At the r2SCAN meta-GGA level, trigonal tellurium shows a mean electron effective mass of 0.10 m_e. Experimentally, it has an electron mass of 0.08 m_e. According to DFT (PBEsol), B2Nb2SO7 (Cm) (-2% biaxial strain in the (010) plane) has a mean electron effective mass of 2.74 m_e. According to r2SCAN meta-GGA, In1 N2 Y1 (Imm2) has a mean electron effective mass of 0.08 m_e. At the DFT (PBE) level, ordered Hf0.25Zr0.75O2 (Amm2) (under uniaxial strain of +2.25% in the [010] direction, other dimensions fixed) shows a mean electron effective mass of 0.85 m_e. According to DFT (PBEsol), YAlN2 (R-3m) has a mean electron effective mass of 0.31 m_e. At the DFT (PBEsol) level, ordered Mg0.25Cd0.75S0.5Te0.5 (P3m1) (lattice fixed to that of MgZn3S2Te2) shows a mean electron effective mass of 0.10 m_e. According to r2SCAN meta-GGA, ordered Al2Hf0.5Ti0.5O5 (Amm2) ((001) plane strained biaxially by +1.2%) (remark: doubtful) has a mean electron effective mass of 3.84 m_e. At the r2SCAN+rVV10 level, Ca1 O2 Sn1 (P4mm) shows a mean electron effective mass of 0.32 m_e.